First-principles data

When Na2MnTeO6 in R3 (spins alternating (10-10) planes) is calculated with PBEsol, the mean atomic volume is 12.0 Å³ per atom.

When Al9Ag2Cu4 in C2/m, #12 (+0.75% uniaxial strain parallel to [010]) is calculated with EAM (force field), the mean atomic volume is 15.6 Å³ per atom.

When CdI2-type SiS2 in P-3m1, #164 (shear strain of +2.25% between the [0001] and [11-20] directions) is calculated with HSE06+D3, the calculated E_g is 2.24 eV.

We ran HSE06 on RuSrN3 in Cmcm, #63 and found that its calculated E_g is 0.00 eV.

When La4GeTeSe2 in I4/mmm, #139 is calculated with PBEsol, the ΔE_f is -1.65 eV/atom.

We ran SevenNet-l3i5 (machine-learned potential) on Mn5HgSe3Te3 in P3m1 and found that its elastic modulus C44 is 9.01 GPa, its ν_H is 0.386, its longitudinal wave velocity of the polycrystalline aggregate is 3.176 km s⁻¹, its speed of sound (shear waves, polycrystal) is 1.370 km s⁻¹ and its Debye characteristic temperature from elastic data is 148.6 K.

When WPtNi6 in P4/mmm is calculated with EAM (force field), the lowest ω_opt(Γ) (< 0 if imaginary) is 106.2 cm-1.

When InB5N3P3 in Cm, #8 is calculated with r²SCAN, the volumetric mass density is 3.716 g/cm³, the nearest-neighbor distance averaged over all atoms is 1.706 angstrom, the unit-cell edge length a is 12.38 angstrom, the b lattice parameter is 2.611 angstrom, the lattice parameter c is 8.398 angstrom and the β (conventional cell) is 90.15 degrees.

When Ga3Co4Mn in Pmmm, #47 (under biaxial strain of +2.4% in the (100) plane, other dimensions fixed) is calculated with PBEsol, the nearest-neighbor distance averaged over all atoms is 2.487 angstrom, the d_min(Mn–first shell) is 2.504 angstrom and the distance from manganese to the furthest atom in its first coordination sphere is 2.881 angstrom.

We ran MACE-MPA-0 (machine-learned potential) on Ga2Rh4CrAl in P4/mmm, #123 (at a pressure of 6 GPa) and found that its mean atomic volume is 13.5 Å³ per atom.

We ran r²SCAN+D3(BJ) on Cl in Cmce (remark: doubtful) and found that its direction-averaged hole mass m_h (harmonic mean) is 3.905 m_0.

When InAl5P6 in C222 (-2.25% biaxial strain in the (001) plane) is calculated with r²SCAN, the mean atomic volume is 20.7 Å³ per atom.

When ZrPo in P63/mmc, #194 is calculated with PBEsol, the ΔE_f is -0.31 eV/atom.

We ran PBEsol on Fe2CaC2 in I4/mmm, #139 (at a pressure of 2 GPa) and found that its density of states N(E) averaged over approximately E_F ± 0.2 eV is 0.535 states/eV per atom.

We ran EAM (force field) on Mo6WTa2 in C2/m, #12 (+1% uniaxial strain parallel to [001]) and found that its strain energy is 1.468 meV per atom and its uniaxial stress σ (positive in tension) is 2.916 GPa.

We ran PBEsol on Ag2Ta2C in R-3m, #166 and found that its elastic modulus C33 is 249.2 GPa, its elastic modulus C44 is 56.89 GPa, its ν_H is 0.362, its longitudinal wave velocity of the polycrystalline aggregate is 4.281 km s⁻¹, its speed of sound (shear waves, polycrystal) is 1.989 km s⁻¹ and its Debye characteristic temperature from elastic data is 269.9 K.